Crystal	Symmetry	System	Theory	out-of-plane strain normal to (001) [%]
CdTeMoO6	P-421m, #113	(001) biaxial strain, ε = -4.5%	rev-vdW-DF2	3.638
Mg2SnSiN4	I-4, #82	(001) biaxial strain, ε = -3%	DFT (PBEsol)	3.959
barium indium niobate (Ba2InNbO6)	P4/mmm, #123	(001) biaxial strain, ε = +0.5%	DFT (PBE)	-0.364
In2GaPAs2	P-4m2, #115	(001) biaxial strain, ε = +2%	DFT (PBEsol)	-2.083
SrCa6Cd	P4/mmm, #123	(001) biaxial strain, ε = +1.6%	DFT (PBEsol)	-2.381
zinc silicate (Zn2SiO4)	I-42d, #122	(001) biaxial strain, ε = +1.5%	DFT (r2SCAN)	-1.976
rutile titanium dioxide	-	(001) biaxial strain, ε = +0.5%	DFT (PBEsol)	-0.320
WReO6	P4/mmm, #123	(001) biaxial strain, ε = -0.75%	DFT (PBE)	0.113
Pb3ZrTi2O9	P4mm	+1% biaxial strain in the (001) plane	DFT (PBEsol)	-1.663
niobium dioxide (NbO2)	I41/amd, #141	(001) biaxial strain, ε = +1.5%	DFT (PBEsol)	-0.472
ZrTi2N3	I4/mmm	+1% biaxial strain in the (001) plane	DFT (PBEsol)	-0.414
tetragonal perovskite lead titanate	-	(001) biaxial strain, ε = +0.8%	DFT (PBEsol)	-1.971
ordered Cd0.2Zn0.8Se	I-4m2, #119	(001) biaxial strain, ε = +1.2%	DFT (PBE)	-1.422
ordered Na0.4Li0.6F	I4/mmm, #139	(001) biaxial strain, ε = +1.5%	DFT (PBEsol)	-0.780
AuAlTeSe	P4/nmm	-1% biaxial strain in the (001) plane	rev-vdW-DF2	1.556
tin disulfide (SnS2)	I-42d, #122	(001) biaxial strain, ε = +2.4%	DFT (PBE)	-2.539